First-principles data

formula	symmetry	system	method	remark	result	expt.
Nb$_{3}$TiS$_{8}$	P$\bar{3}$m1	-	rev-vdW-DF2	-	volume 19.0 Å³ per atom	-
Pd$_{2}$VTi$_{2}$Zr$_{3}$	C2	-	HSE	-	density of states within about 0.2 eV of the Fermi level 0.563 states/eV per atom	-
CrScO$_{4}$	I4$_{1}$/amd	alternating spin-up and spin-down (001) planes	r²SCAN	-	density of states within about 0.4 eV of the Fermi level 0.343 states/eV per atom; largest spin moment on one atom 0.967 μB; energy relative to the ferromagnetic start 34.24 meV per Cr atom	-
HfZrNbSb	I4/mmm	-	GGA-PBEsol	without LO-TO splitting	highest zone-center phonon 210 cm⁻¹	-
Ti7InN2	Fm-3m	-	AM05	-	density of states within about 0.2 eV of the Fermi level 1.046 states/eV per atom	-
Al$_{4}$RhRu$_{2}$	R$\bar{3}$m	-	PET-OMat-S (machine-learned potential)	-	lowest optical phonon at the zone centre (negative if imaginary) 110.1 cm⁻¹	-
CoPtNiSi3	Pmm2	-2.4% uniaxial strain along [100]	HSE	-	density of states within about 0.2 eV of the Fermi level 0.361 states/eV per atom	-
Pt$_{3}$Pd$_{4}$	Imm2	-	PET-OMat-S (machine-learned potential)	-	bulk modulus 197 GPa	-
SnTe (tin telluride)	Pnma	(100)-plane biaxial strain: +1.6%	HSE	-	computed band gap 0.83 eV	unstrained SnTe (phase not stated): band gap 0.3 eV (4 K, approximate)
C$_{10}$H$_{8}$BrN$_{3}$O$_{2}$	P2$_{1}$/m	biaxially strained by +2% in the (001) plane, cell otherwise fixed	rVV10	doubtful	electron effective mass 9.15 electron masses	-
UBa$_{2}$Na$_{2}$O$_{2}$S$_{4}$	P$\bar{1}$	-	r²SCAN	-	longest distance from Na to its first shell of neighbours 2.392 Å	-
Co$_{4}$V$_{3}$TaGe$_{4}$	P$\bar{1}$	-	MACE-MPA-0 (machine-learned potential)	-	shear modulus (Hill average) 70.89 GPa; Young's modulus (Hill average) 190.1 GPa; highest zone-centre vibration of the computed cell 305.3 cm⁻¹; energy relative to the Pm order -2.407 meV/atom; Poisson's ratio (Hill average) 0.341; longitudinal speed of sound in a polycrystal 5.720 km/s	-
C16H10HgN4S4	C2	-2.4% biaxial strain in the (001) plane	LDA	-	electron effective mass 0.72 electron masses	-
NiFe$_{3}$	P2/m	uniaxial [100] strain of +2%, laterally clamped	PBEsol+SOC	-	density of states within about 0.2 eV of the Fermi level 0.963 states/eV per atom; largest spin moment on one atom 2.498 μB; largest orbital moment on one atom, in size 0.051 μB	-
MoTa$_{3}$N$_{2}$	P3m1	-	GGA-PBEsol	-	formation energy -0.75 eV per atom	-
Cu$_{6}$GdLaCa	P6/mmm	-	HSE	-	computed band gap 0.00 eV	-
Pd5Al	Pmmn	-	PET-OMAD-S (machine-learned potential)	-	formation energy -0.45 eV per atom	-
Ag$_{3}$Ca$_{4}$Ge	R$\bar{3}$m	under uniaxial strain of -1.6% in the [11$\bar{2}$0] direction	SevenNet-l3i5 (machine-learned potential)	-	energy relative to the unstrained cell 1.022 meV/atom; uniaxial stress, positive in tension -0.805 GPa	-
Ni$_{4}$Nb	R$\bar{3}$m	-	BEEF-vdW	-	formation energy 0.11 eV per atom	-
Al$_{3}$VTi$_{4}$	I4/mmm	-	HSE	-	volume 15.6 Å³ per atom	-
SiC (silicon carbide)	P3m1	sheared by +1.5% between the [11$\bar{2}$0] and [0001] axes	MACE-MPA-0 (machine-learned potential)	-	energy relative to the unstrained cell 1.004 meV/atom; shear stress 2.034 GPa	-
NaSbSe$_{2}$	R$\bar{3}$m	-	GGA-PBEsol	-	volume 25.4 Å³ per atom	-
SnGa$_{2}$MgN$_{4}$	Pmm2	under uniaxial strain of -2.4% in the [010] direction	GGA-PBEsol	-	energy relative to the unstrained cell 4.889 meV/atom; uniaxial stress, positive in tension -5.155 GPa	-
FeVP2O8F2	P-1	-	GGA-PBEsol	-	magnetic moment 0.36 μB per atom	-
Sr2CoO2ClI	I4mm	-	HSE	-	largest spin moment on one atom 2.691 μB	-
HfCdF$_{6}$	P4/mmm	-	r²SCAN	-	onset of strong absorption (10 per μm) 6.417 eV; refractive index at 193 nm 1.631; extinction coefficient at 193 nm 0.152	-
Pb$_{5}$S$_{2}$Se$_{2}$Te	C2/m	under uniaxial strain of -2.25% in the [010] direction	PET-OMAD-S (machine-learned potential)	-	volume 27.8 Å³ per atom	-
C$_{10}$H$_{8}$ (naphthalene)	P2$_{1}$/c	at p = 1.5 GPa	MACE-MPA-0+D3(BJ) (machine-learned potential)	doubtful: it relaxed to a cell whose proportions differ from the given one's by over 8%	lowest optical phonon at the zone centre (negative if imaginary) 57.15 cm⁻¹	-
CoScBaO$_{6}$	P312	in the BaScIrO$_{6}$ lattice	BEEF-vdW	-	density of states within about 0.2 eV of the Fermi level 0.689 states/eV per atom; spin polarisation near the Fermi level -99.99 %; largest spin moment on one atom 1.437 μB	-
Al$_{4}$CuPt$_{2}$	R$\bar{3}$m	-	MACE-MPA-0 (machine-learned potential)	-	formation energy -0.79 eV per atom	-
GaNiKF$_{6}$	P312	↑↑↓ spin order	HSEsol	-	largest spin moment on one atom 1.780 μB	-
GeSb$_{4}$Se$_{7}$	P$\bar{3}$m1	-	LDA	-	volume 24.5 Å³ per atom	-